Calculated properties

HSE gives CoHf₂ (I4/mcm) a lowest optical phonon at the zone centre (negative if imaginary) of 73.94 cm⁻¹.
HSE gives FeTi₂ (Cmcm) a density of states within about 0.2 eV of the Fermi level of 0.482 states/eV per atom.
DFT-LDA gives Pb₄ZnSe₂Te₃ (I4̄m2) a hole mass (harmonic mean over directions) of 0.529 m_e.
SevenNet-0+D3(BJ) (machine-learned potential) gives Cs₃Cl₂Br (P3̄m1) a volume of 44 Å³ per atom.
PET-OMAD-S (machine-learned potential) gives RbAlPH (P63mc) (-1.5% biaxial strain in the (0001) plane) an energy relative to the unstrained cell of 3.197 meV/atom and a mean in-plane stress, positive in tension of -1.589 GPa.
r²SCAN gives Zr₂Sc₈CdMg (I4/mmm) (+1.6% equibiaxial strain in (110)) (remark: without LO-TO splitting) a highest zone-center phonon frequency of 257 cm⁻¹.
HSE06+D3(BJ) gives AlSe (Fm-3m) a calculated band gap of 0.0 eV.
r²SCAN gives Sc3GaSe4Te2 (C2) a hole mass (harmonic mean over directions) of 0.212 m_e.
r²SCAN predicts that Ga₃In₃Ba₄Si₂ (Imm2) has a density of states within about 0.4 eV of the Fermi level of 0.478 states/eV per atom and a highest zone-centre vibration of the computed cell of 300.8 cm⁻¹.
PET-MAD-S 1.6 (machine-learned potential) gives Al₂GeTe (I4̄2d) (under +1.5% shear between [100] and [001]) an energy relative to the unstrained cell of 0.747 meV/atom and a shear stress of 0.616 GPa.
MACE-MPA-0 (machine-learned potential) gives CaZn3SeTe3 (R3m) (-1.6% biaxial strain in the (0001) plane) a volume of 31 Å³ per atom.
r²SCAN predicts that Ga₅P₃As₂ (Cm) has a hole mass (harmonic mean over directions) of 0.213 m_e, a shear modulus (Hill average) of 53.68 GPa, a Young's modulus (Hill average) of 132.0 GPa, a Poisson's ratio (Hill average) of 0.230 and a Vickers hardness (empirical estimate) of 8.106 GPa.